We ran DD-r2SCAN on Zn_Al-Zr_Al in alpha-aluminum oxide (most stable configuration of each charge state) (remark: the supercell may bias an open shell's anisotropy; not checked against measurements) and found that its lowest diagonal component of the elastic dipole tensor in its principal axes, for charge state -1 and a Fermi level at the valence band edge (positive if it swells the crystal) is 22.1 eV, its median eigenvalue of P_ij for q = -1 and E_F = E_v (positive = lattice expansion) is 33.5 eV and its highest principal component of the elastic dipole tensor, P_max (charge state -1, Fermi level at the valence band maximum, positive for expansion of the host) is 37.6 eV.

When the gas-phase formation of SiCl(CH3)(OH)2 and CH4 from SiCl(CH3)2(OH) and H2O by protonolysis is calculated with PBE0-D3(BJ)//ωB97X-D3(BJ), the enthalpy change of the reaction at 298 K is -103.3 kJ mol⁻¹.

When a pair of substitutional iridium (replacing copper) and interstitial carbon atoms in cubic copper (Fm-3m) (1.89 Å pair in a 108-site cell, 4 host atoms common to both first shells, C–Cu coordination number 5) is calculated with r²SCAN (remark: not checked against measurements), the E_b (positive if bound) is 0.494 eV.

We ran HSE on an O vacancy with one H 4.0 Å away (charge 0; as H on metal; the missing O was bonded to 1 Ga and 3 Zn; the metals nearest to the vacant site are Zn at 1.6 Å, Zn at 1.7 Å, Zn at 1.8 Å, Zn at 3.5 Å and Zn at 3.5 Å) in a-In–Ga–Zn–O with cation ratio In:Ga:Zn = 1:3:6 (remark: not checked against measurements; a learned potential made the glass) and found that its relative energy referenced to the average of the two adjacent charge states (if positive, not stable at any Fermi level) is 0.81 eV.

When antipolar orthorhombic Pbca ZrO2 with a barium cation fraction of 6.25% and a compensating oxygen-vacancy concentration of 3.12% of O sites (0% biaxial strain relative to the polar phase's (001) plane, lowest-energy orientation for this phase, one Zr30Ba2O62 SQS cell) is calculated with r2SCAN+rVV10, the average QTAIM atomic charge of Ba is 1.54 e, the average QTAIM atomic charge of Zr is 2.68 e and the average QTAIM atomic charge of O is -1.34 e.

When the reaction WOF4(g) + 2 Al(CH3)3(g) → W(s) + 2 Al(CH3)F2(g) + CO(g) + 3 CH4(g) is calculated with CCSD(T) with measured sublimation enthalpies, the enthalpy change of the reaction at 298 K is -4.37 eV.

We ran HSE on a Si dangling bond (backed by two Si and one Ge, a model of the Pb1 centre) near the interface of Si0.5Ge0.5(001)/SiO2 interface with Si0.5Ge0.5 pseudomorphically strained to Si (1.0 Å into the Si0.5Ge0.5 from interface 1, total charge -1, reaction: Si-H + H in a bond of the channel → bare Si + H2) (remark: one path at one site in one model; the bonds that change differ from those named; this method missed its lab check) and found that its forward activation energy is 1.25 eV.

When the reaction Cu(dmap)2* → Cu(dmap)* + dmap* on Al-terminated θ-CuAl2(001) precovered with 10.9 O per nm² (1.83 nm² cell, dmap: 1-dimethylamino-2-propoxide) is calculated with r2SCAN+rVV10//rev-vdW-DF2 (remark: the same calculation in rev-vdW-DF2 missed its lab check on clean surfaces' barriers; the layer has a lower arrangement that the search missed; the surface itself rearranges; the layer rearranges into a higher form than its reference, and a lower one may exist), the transition-state energy referenced to the vapour-phase reactant is -3.34 eV.

We ran PBEsol on HSE06 geometries on Si_Al-Zn_Al in 2H-aluminum nitride (charge +1, spin 1/2, about C1 symmetry, nucleus: N with 3 Al at 1.90 to 1.91 Å and 1 Zn at 2.22 Å, with the most spin) and found that its isotropic ¹⁴N hfcc is 11.0 MHz, its ¹⁴N anisotropic hyperfine constant b (A∥ = a + 2b) is 19.4 MHz, its e²Qq/h (¹⁴N) is 3.74 MHz and its local spin population from Voronoi analysis is 0.410 electrons.

We ran HSE on a Si vacancy defect near the (001) Si/Si4O5N2 interface (1.0 Å into the Si from interface 1, at a site bonded to 1 O + 3 Si, Fermi level at the VBM of Si, against Si) (remark: one site in one model; a nearby site is lower; a lower state of another sort isn't counted; not checked against measurements) and found that its defect formation energy in charge state -1 is 4.45 eV.

We ran HSE06 ΔSCF on r2SCAN+rVV10 geometries on a C atom (in C12H29N3Ta; bonded to 3 H and C; one of 7 alike) of the adsorbed product of the step O-H* + Ta(NtBu)(NEt2)3 → O-Ta(NtBu)(NEt2)2* + HNEt2 on amorphous Ta2O5 with a surface OH density of 4.7 nm⁻² (adsorption density 0.79 nm⁻²) (remark: its lab check passed, but had no case like this; one small patch, and a learned potential made the glass; the surface is metastable, as it has a lower form; the product may have lower forms) and found that its C 1s core-level binding energy (CLBE, from the surface's pre-adsorption vacuum level, aligned to one measured peak) is 288.80 eV.

We ran RPBE//r2SCAN+rVV10 on the reaction NH2* → NH* + H* (decomposition of an adsorbed fragment; the group's H moves to a surface C atom that is bonded to its site) at the two atoms of one dimer (C-NH2 and bare C) on otherwise H-covered diamond(001)-2×1 (1.01 nm² cell) (remark: r2SCAN+rVV10 missed its lab check on barriers) and found that its E_a from the start of the path is 1.40 eV and its energy barrier of the reverse step is 1.69 eV.

We ran RPBE on substitutional Ru on Si sites at the WSi2(110)/TiN(111) interface (tetragonal WSi2, Ti-terminated TiN) (one impurity atom per 0.71 nm², near-coincidence match of 4:9 surface cells, in-plane rotation 0.2°, misfit accommodated by straining TiN 1.2% and 0.4%) (remark: the same calculation in r2SCAN missed its lab check; an idealized interface, with no sites tried inside the TiN; the conductor would break within itself first) and found that its Δ(2γ_int) per solute atom in the Rice-Wang model, solute on the WSi2 fracture surface (negative = embrittling) is -1.00 eV.

When an ordered monolayer of the phosphonic acid C6H7O3P (R-PO(OH)2 → RPO3H* + ½ H2, R = phenyl) on adsorbate-free Nb(110) surface (grafting density 5.21 molecules/nm², 2 per simulation cell) is calculated with BEEF-vdW on rev-vdW-DF2 geometries (remark: not checked against measurements), the work function of the surface without the monolayer is 4.68 eV.

We ran r2SCAN on HSE06 geometries on Bi_Zr in m-zirconium dioxide (charge 0, spin 1/2, about C1 symmetry, nucleus: O with 2 Zr at 2.07 to 2.09 Å and 1 Bi at 2.20 Å, 2.2 Å from the atom with the most spin) (remark: this charge is never the stable one) and found that its oxygen-17 quadrupole coupling constant (QCC) is -2.23 MHz and its local spin population from Voronoi analysis is 0.077 electrons.

When Mg on Ga's site next to S on O's site in β-Ga2O3 (C2/m) (charge 0, spin 1/2, on the O site with 3 Ga at a mean 1.91 Å and the Ga site with 6 O at a mean 2.00 Å, about C1 symmetry, nucleus: S with 2 Ga at 2.21 to 2.33 Å, 1 O at 2.49 Å and 1 Mg at 2.55 Å, part of the defect and with the most spin) is calculated with PBEsol on HSE06 geometries (remark: this charge is never the stable one; the isotropic part lacks core polarization), the ³³S hfcc a_iso is 53.6 MHz and the ³³S axial hyperfine coupling constant b (where A∥ = a + 2b) is 54.7 MHz.

When cation-codoped polar orthorhombic ZrO2 containing Zn (6.25% of cation sites) and W (6.25% of cation sites) (zero external stress, single Zr28Zn2W2O64 SQS cell, concerted ferroelectric switching by O migration across the cation layers via Pbcm) is calculated with r2SCAN+rVV10 (remark: this method missed its lab check; real films switch at far lower fields), the E_c (intrinsic, max. path slope, forward) is 12.8 MV/cm and the E_c (intrinsic, max. path slope, backward) is 11.8 MV/cm.

We ran ωB97M-V//ωB97X-D3(BJ) on the gas-phase dissociative electron attachment e⁻ + Mo(CO)5(SMe2) → Mo(CO)4(SMe2)⁻ + CO (remark: not checked against measurements) and found that its thermodynamic energy threshold E_thr at 0 K is 0.35 eV.

We ran PBEsol on r2SCAN geometries on an Bi atom dissolved interstitially in amorphous Cu50Ta50 (seeded in the largest open-volume sites and relaxed, site-averaged) (remark: not checked against measurements; a learned potential made the glass; other atoms move most in some hops) and found that its dissolution energy at the saddle point of the lowest-barrier hop, relative to bulk Bi is 2.68 eV.

When Mg_B-V_B in cubic boron nitride (F-43m) (charge -1, spin 1/2, about C1 symmetry, nucleus: B with 4 N at 1.51 to 1.58 Å, 1.51 Å from the atom with the most spin) is calculated with r2SCAN on HSE06 geometries (remark: the ground state is unsure), the ¹¹B quadrupolar coupling constant C_Q is -0.58 MHz and the local spin population from Voronoi analysis is -0.008 electrons.

We ran HSE06 on r2SCAN geometries on an Ag atom dissolved interstitially in amorphous La2Si2O7 (total charge +1, sample mean over the set of cells) (remark: not checked against measurements; a learned potential made the glass) and found that its overall barrier to travel 10 Å from the most stable position is 1.75 eV.

When one N2 molecule in amorphous-phase Nb2O5 (at one cell's bottleneck, in a ring of 6 Nb and 6 O atoms, centred 1.72 Å from the nearest atom of the undisturbed glass, closest contact N to O 2.41 Å) is calculated with r2SCAN+rVV10 (remark: a learned potential made the glass), the diffusion jump length λ is 4.2 angstrom, the net displacement of the most displaced host atom in the barrier-crossing event is 1.4 angstrom, the E_m of that single hop from its higher-energy site (coarser settings) is 0.45 eV and the energy barrier for that single jump from its lower-energy side at coarser settings is 1.70 eV.

When the etch step (*O)3Si(OH) + HF(g) + NH3(g) → (*O)2SiF(OH) + *OH + NH3(g) (HF breaking the Si-O back bond, with NH3 as the proton's relay) on α-cristobalite SiO2(101) with 4.9 single Si-OH groups per nm² (1.63 nm² surface cell) is calculated with r2SCAN+rVV10 (remark: a proton is already shared or passed in the adsorbed state; other bonds change too), the zero-point correction to the co-adsorption energy of both molecules before reaction is 0.27 eV.

When C_As-S_As in ZB gallium(III) arsenide (charge 0, Cs symmetry, local vibrational mode: the highest of 3, mainly a stretch of Ga-C) is calculated with r²SCAN, the harmonic wavenumber is 584 cm^-1, the harmonic vibrational frequency (64-site supercell, single k-point) is 576 cm^-1 and the harmonic frequency with ¹³C substituted for ¹²C at the defect C atom is 563 cm^-1.